{"formula": "BaAg2Sn2 (100)", "sg": "#139", "case": "7.2 Å film", "xc": "r²SCAN", "surface formation energy [J/m2]": 0.8}
{"formula": "RuAl3", "sg": "#136", "case": "substitutional B on the Al site (9-fold site), 1 in 24", "xc": "GGA-PBEsol", "substitutional energy [eV]": 2.1}
{"formula": "Ti2WCo3Al2Ge", "sg": "#6", "xc": "PET-OMat-S (machine-learned potential)", "remark": "doubtful: the cell and its end members may not have kept one structure", "excess enthalpy over a mechanical mixture of Amm2 Ti2WCo3Ge3 and Amm2 Ti2WCo3Al3 [meV per atom]": -12.46}
{"formula": "KMnCl3 (100)", "sg": "#127", "case": "10.3 Å film", "xc": "GGA-PBEsol", "remark": "not the ground state", "maximum local spin moment [Bohr magnetons]": 4.443}
{"formula": "Y3RuO7", "sg": "#20", "xc": "HISS", "remark": "not the ground state", "computed largest spacing between adjacent energy levels near the Fermi level [eV]": 2.898, "computed HOMO-LUMO gap [eV]": 2.898, "maximum local spin moment [Bohr magnetons]": 1.968}
{"formula": "BaIr2B2", "sg": "#139", "xc": "PET-OMat-S (machine-learned potential)", "volume per atom [Å³/atom]": 18}
{"formula": "Sn4S5", "sg": "I4/m", "case": "neutral H interstitial, 36-atom cell", "xc": "HSE", "density of electronic states g(E) within roughly 0.4 eV on either side of the Fermi level [states/eV per atom]": 0.305}
{"formula": "Ta5Pd (010)", "sg": "#65", "case": "6.7 Å film", "xc": "BEEF-vdW", "remark": "doubtful: it includes the strain energy of another functional's geometry", "surface formation energy [J/m2]": 2.9}
{"formula": "Cd2OSe", "sg": "#122", "xc": "MACE-MPA-0 (machine-learned potential)", "volume per atom [Å³/atom]": 22}
{"formula": "PbCGe2Si6", "sg": "#8", "xc": "GGA-PBEsol", "excess enthalpy over a mechanical mixture of Imm2 CGeSi3 and Imm2 PbGeSi3 [meV per atom]": 62.71}
{"formula": "EuC2", "sg": "I4/mmm", "case": "(100) surface, 3.8 Å film", "xc": "HSE", "remark": "doubtful", "E_vac − E_CBM [eV]": 3.6}
{"formula": "LaAuO3", "sg": "P21/m", "case": "(100) surface, 11.4 Å film", "xc": "HSE", "surface formation energy [J/m2]": 0.6}